BaCa(O2)2 (space group P-1)
functional: evGW0 from r²SCAN
minimum direct band gap (evGW0): 6.23 eV

AgInMg<sub>2</sub>Se<sub>4</sub> (space group Pmn2<sub>1</sub>, orthorhombic)
functional: HSE06 hybrid DFT
computed minimum vertical gap between the valence and conduction bands: 2.24 eV
computed SOC-corrected band gap: 2.14 eV

CaNi2Fe(PO4)3 (space group Imma), neutral O vacancy
functional: r²SCAN+U
change in total cell magnetization due to one vacancy: 2 μB

BiCY<sub>3</sub> (space group Pm-3m, cubic)
functional: r2SCAN meta-GGA
theoretical density: 6.82 g/cm3
formation energy ΔE<sub>cp</sub> relative to the most competing phases: 22 meV atom⁻¹
cohesive energy E<sub>c</sub>: 5.14 eV atom⁻¹
D(E<sub>F</sub>): 0.58 per eV per atom

tungsten digermanide (space group P6<sub>2</sub>22, hexagonal)
functional: HSE06 hybrid DFT
computed band gap: 0.00 eV

Ruddlesden–Popper O<sub>10</sub>Sr<sub>4</sub>V<sub>3</sub>, neutral O-site vacancy, O-rich regime
functional: r2SCAN meta-GGA
defect formation energy: 4.23 eV

In<sub>2</sub>S<sub>2</sub>Te (space group I4<sub>1</sub>md, tetragonal)
functional: r²SCAN+rVV10
STH level depth: 0.40 eV
E<sub>ST</sub>(h⁺): 0.14 eV

CoMnSb2O6 (space group C2/c)
functional: r²SCAN+U
largest atomic magnetic moment: 2.72 μB
saturation magnetisation μ_0M_s: 0.00 T
lowest energy among non-FM spin configurations, referenced to FM: -4 meV per magnetic atom